Crystal	Space group	System	Functional	Remark	Result
a-In-Zn-O (cation ratio In:Zn = 2:1)	-	O atom (bonded to 4 In; 3.02 Å from the defect) at an O vacancy holding two H (charge 0; as two H on metals; the missing O was bonded to 2 In and 2 Zn; nearest metals In at 2.1 Å, Zn at 2.2 Å, Zn at 2.3 Å, In at 2.3 Å and Zn at 3.3 Å)	r2SCAN	such values missed their lab check; a learned potential made the glass	C_Q(¹⁷O) -2.31 MHz; quadrupole asymmetry parameter η 0.74
zinc-blende indium(III) phosphide	-	O-P pair (OP–PIn), most favourable atomic arrangement for each defect charge	DD-r²SCAN	-	relaxation volume ΔV_rel of the +3 charge state, Fermi energy at the valence band edge 2.6 Å³; relaxation volume ΔV_rel of the +3 charge state, Fermi energy at the conduction band edge 44.7 Å³; rate of change of the formation energy with equibiaxial tensile strain in (001), charge +3, Fermi level at the top of the valence band -10 meV/%; strain sensitivity of the defect formation energy under [110] uniaxial tensile stress, signed minimum over orientations (q = +3, Fermi level at VBM) -28 meV/%; max ∂E_form/∂ε for [110] uniaxial stress, tension positive, maximum taken over orientations, charge state q = +3, εF = VBM 18 meV/%
La-Ni-Sn compound LaNiSn	Pnma	relaxed using the r2SCAN functional, b the shortest axis and a the longest	r²SCAN + spin-orbit coupling + Boltzmann transport with a constant mean free path	the same calculation in r2SCAN missed its lab check	apparent carrier concentration from the magnitude of the mean Hall coefficient at 295 K 2.06 ×10²² cm⁻³; Hall mobility μH at 295 K per nanometer of mean free path 1.31 cm² V⁻¹ s⁻¹
α-Al2O3(0001) slab with a fluorinated surface holding 15.3 F per nm²	-	reaction Al* + 3 F* + H2O(g) → Al vacancy + AlF2(OH)(g) + HF(g) at a top Al atom (originally bonded to 3 O and 3 F), 1.37 nm² surface cell	HSE06-D3(BJ)//r²SCAN+rVV10	r2SCAN+rVV10 missed its lab check on which materials etch	overall energy of reaction per atom etched 5.03 eV
monoclinic hafnium dioxide	P2_1/c	Sn-vacancy pair (SnHf–VO), 3-coordinate O site, mean O–Hf bond length 2.08 Å, spin-only moments 1 μB (charge +1) and 0 μB (charge 0)	DD-r²SCAN	one charge is never the lowest (negative U); the host also self-traps holes; such values missed their lab check	vertical optical emission energy, defect to valence band, charge 0 before capture 1.85 eV; vertical photoionisation energy for hole release from charge state +1 4.67 eV
aqueous cleavage of the Si-N bond of Si(NH2)2F-NHSiH3 (a cluster model of silicon nitride) by water (helped by acetic acid)	-	plus 3 explicit H2O, etchant conc. 1 M, proceeding associatively	LC-ωPBE-D3(BJ)/SMD//B3LYP-D4	this method missed its lab check; in ωB97M-V/SMD it lies below a neighboring minimum, so is no barrier from that side	relative Gibbs energy of TS2 (hydrogen transfer, 25 °C, separated reactants as zero) -11.6 kJ/mol
vacancy of Cl in free-standing monolayer ZrNCl (β)	-	-	dielectric-dependent range-separated hybrid r²SCAN	-	equilibrium charge state at midgap 1 e; upper limit of the stable charge-state range 1 e; minimum stable charge state 0.00 e
amorphous InGaZnO4 (cooled at 3 K/ps)	-	Ga atom (bonded to 4 O; 2.80 Å from the defect) at interstitial H (charge -1; as a hydroxyl; nearest metals Zn at 2.3 Å, Ga at 2.3 Å, In at 2.5 Å, Ga at 2.8 Å and In at 2.8 Å)	LAK on r²SCAN geometries	such values missed their lab check; a learned potential made the glass; it may ionize in a larger cell; metals trap two of the electrons, and in HSE06 such forms are almost never as stable as charge +1	⁷¹Ga quadrupole coupling C_Q (eQV_zz/h) 25.1 MHz
reaction CN* → C* + N* on Al-terminated RuAl(100)	-	-	RPBE//rev-vdW-DF2	-	activation energy from the adsorbed reactant 2.58 eV
amorphous In-Ga oxide (In:Ga = 1:2)	-	Ga atom (neighbours O at 1.79, 1.84, 1.86 and 1.94 Å; nearest metal Ga at 2.83 Å; 4.41 Å from the defect) at an O vacancy (charge +1; the missing O was bonded to 2 In and 2 Ga; nearest metals Ga at 1.7 Å, In at 2.0 Å, In at 2.4 Å, Ga at 2.5 Å and Ga at 3.4 Å)	HSE06 on r²SCAN geometries	not checked against measurements; a learned potential made the glass; this method's Ga and In couplings were 30 to 70% too small in two measured radicals; the isotropic part lacks core polarization; this form is never the stable one in HSE06	A_iso(⁶⁹Ga) 52.6 MHz; ⁶⁹Ga hyperfine tensor eigenvalue closest to zero 50.3 MHz; ⁶⁹Ga hyperfine tensor eigenvalue of second-largest magnitude 50.3 MHz; ⁶⁹Ga hyperfine tensor eigenvalue of greatest magnitude 57.2 MHz
β-Si3N4(0001) with a mixed termination of 6.0 NH2 nm⁻² and 6.0 NH nm⁻²	-	etch step (*N)SnF3 + H2O(g) → *NH + SnF3(OH)(g) (H2O breaking the last Sn-N back bond; once the site has reacted with 2 HF; Sn in place of the reacting Si atom; the site also has a dative bond to *NH; the site also has a dative bond to *NH2), 1.50 nm² surface cell	RPBE//r²SCAN+rVV10	r2SCAN+rVV10 missed its lab check on barriers	activation barrier relative to the adsorbed reactants 1.33 eV; barrier height relative to the separated reactants 1.11 eV; reverse barrier from the adsorbed products 2.02 eV; effective activation energy Ea,eff (largest rise from any state to any subsequent state, desorption included) 1.33 eV
V at an Ta site in a-Ru50Ta50	-	sample mean, one value per site	PBEsol on r²SCAN geometries	not checked against measurements; a learned potential made the glass; only 1 site gave a value; sites were chosen for an easy hop of the host's atom	binding energy to a neighboring Ta vacancy (positive = attractive) -0.04 eV
surface reaction CH(ads) + O(ads) → OH(ads) + C(ads) on Ru(10-11)	-	-	optB88-vdW//rev-vdW-DF2	the same calculation in rev-vdW-DF2 missed its lab check	barrier height from the separately adsorbed reactants 1.93 eV
3-hexyne adsorbed on 4H-SiC(0001), with one OH on each top Si atom	-	molecularly adsorbed at 1.02 per nm²	rev-vdW-DF2//r²SCAN+rVV10	not checked against measurements; an idealized termination	E_slab+ads − E_slab − E_ads,free -0.46 eV
monoclinic gallia	-	C replacing O (CO), 4i Wyckoff site, 3 Ga neighbours, mean distance 1.87 Å, chemical potentials set to the elemental phases	HSE06	not checked against measurements	defect formation energy at mid-gap 6.70 eV; thermodynamically stable charge state at EF = E_VBM + Eg/2 0.00 e; formation energy E_f of the defect with charge +4 for a Fermi level at the top of the valence band -1.24 eV; formation energy E_f of the defect with charge +2 for a Fermi level at the top of the valence band 2.65 eV; formation energy E_f of the defect with charge 0 for a Fermi level at the top of the valence band 6.70 eV; formation energy E_f of the defect with charge -1 for a Fermi level at the top of the valence band 10.42 eV
pristine W(110)	-	Si atom (in F3Si; bonded to 3 F, and to W of the surface) of reacted SiF4 (split into F3Si (on W) and F (on W)), adsorbate coverage of 0.88 per nm²	r²SCAN ΔSCF on r²SCAN+rVV10 geometries	its lab check passed, but had no case like this; other products may be lower	silicon 2p3/2 electron binding energy below the Fermi level after calibration against a single experimental peak 101.79 eV
HF attack on a Si(OH)3-OSi(OH)3 cluster representing SiO2 with Si–O bond rupture in aqueous medium	-	3 additional explicit waters, etchant concentration 1 mol/L, associative mechanism, alternative to the lowest-energy path located	ωB97M-V/C-PCM//B3LYP-D4	this method missed its lab check	free energy of activation ΔG_act (25 °C, max. rise from reactants or any prior minimum) 71.7 kJ/mol
amorphous SiO2 with 4.1 OH per nm²	-	etch step (*O)SiF3 + H2(g) → *OH + SiHF3(g) (H2 breaking the last Si-O back bond; once the site has reacted with 2 HF), at the Si that starts bonded to F at 1.56, F at 1.57, F at 1.57 and O at 1.60 Å, whose 1.60 Å bond breaks, 1.45 nm² cell	RPBE//r²SCAN+rVV10	not checked against measurements; a better way to the gas may need less; one patch of a glass that a learned potential made; one site of one small amorphous model; the surface is metastable, as it has a lower form	desorption energy E_des of the volatile product 0.01 eV
SiHCl3_ads → SiCl3_ads + H_ads on silicon-terminated tetragonal MoSi2(112)	-	-	rev-vdW-DF2	-	Si–H distance in the transition state, breaking bond 1.60 Å; imaginary frequency of the transition state (magnitude, rigid slab) 114 cm⁻¹; net atomic Bader charges summed over the adsorbate in the transition state -0.36 e; ΔE_ZPE‡ for the forward reaction -0.08 eV
isolated neutral Ca–Br diatomic system	-	lowest-lying electronic state obtained	scalar-relativistic r²SCAN	-	HOMO energy at 0.25 Å -3.78 eV; HOMO energy at 0.3 Å -3.43 eV; HOMO energy at 0.35 Å -3.20 eV; HOMO energy at 0.4 Å -3.31 eV; HOMO energy at 0.45 Å -4.80 eV; HOMO energy at 0.5 Å -4.38 eV
the reaction SiClI3* → SiClI2* + I* on Co/Si-terminated CoSi(100)	-	-	r²SCAN+rVV10//rev-vdW-DF2	not checked against measurements; an adsorbate has partly split; the slab's lower magnetic state isn't used	reaction energy E_rxn, non-interacting separate adsorbates -0.61 eV
Ti2AlC (titanium aluminum carbide)	P6_3/mmc	V_C–O complex	r2SCAN	not checked against measurements	log10 of the vacancy-to-host-atom ratio at which half of the oxygen is trapped at 100 °C -40.5; log10 of the vacancy-to-host-atom ratio at which half of the oxygen is trapped at 400 °C -22.7; log10 of the vacancy-to-host-atom ratio at which half of the oxygen is trapped at 800 °C -14.4
Lu-Ag compound LuAg2	I4/mmm	r2SCAN-relaxed structure	HSE06	-	a-axis ρ₀λ figure of merit in the constant-mean-free-path approximation 16.1 ×10⁻¹⁶ Ω m²; product of bulk resistivity and electron mean free path for current along c, with constant mean free path 16.8 ×10⁻¹⁶ Ω m²; ρλ (constant λ, from direction-averaged σ) 16.3 ×10⁻¹⁶ Ω m²
bare monoclinic ZrO2(-111)	-	Br atom (bonded to Zr of the surface) of reacted HBr (split into Br (on Zr) and H (on O)), coverage 0.75 per nm²	HSE06 ΔSCF on r²SCAN+rVV10 geometries	its lab check passed, but had no case like this; other products may be lower	Br 3d5/2 binding energy (referenced to the vacuum level of the adsorbate-free surface, calibrated to one measured line) 73.58 eV